Calculated properties

compound	space group	method	alloy formation enthalpy from the P-4m2 parent compounds AgAlSe2 and AgGaSe2 [meV atom⁻¹]
Ag3Al2GaSe6	C2	r²SCAN0	0.806